Simulation summary

Formula & Functional & Remark & Result \\
\hline
NdS₂(100)/KH(100) junction & r²SCAN+rVV10 & - & work of interfacial separation 0.46 J m⁻²; shortest distance across the interface 3.00 Å; interface dipole Δ 2.16 eV \\
crystalline NbTaC₂–a-HfO₂ interface & r²SCAN & a learned potential made the glass & metal work function after separation from the dielectric 3.629 eV; unrelaxed work of adhesion 1.975 J m⁻² \\
Pd/c-BN(110) contact & r²SCAN with HSE06 band edges & this method failed its lab check & Schottky barrier Φ_n 3.09 eV; Schottky barrier Φ_p 2.69 eV \\
In(101) contact to ML phosphorene & r²SCAN+rVV10 & - & rigid work of separation 0.514 J m⁻²; sheet-to-surface distance 3.109 Å; contact work function 3.959 eV; vacuum level change (sheet-covered minus bare surface) 0.475 eV \\
Ta₂C(0001)/HfSiO₄(101) junction & r²SCAN+rVV10 & - & shortest distance across the interface 2.21 Å; interface dipole Δ 2.07 eV \\
NiTe₂(0001)/BAs(110) junction & r²SCAN+rVV10 & this method failed a lab check: work of separation & work of interfacial separation 0.59 J m⁻² \\
WSi₂(001)/InGaO₃(10-12) stack & r²SCAN+rVV10 with HSE06 band edges & this method failed a lab check: a barrier's change between two metals on one substrate & Schottky barrier Φ_n -0.72 eV; Schottky barrier Φ_p 4.02 eV \\
IrO₂(110)/K₂PdCl₄(001) junction & r²SCAN+rVV10 & this method failed a lab check: work of separation & work of interfacial separation 0.29 J m⁻² \\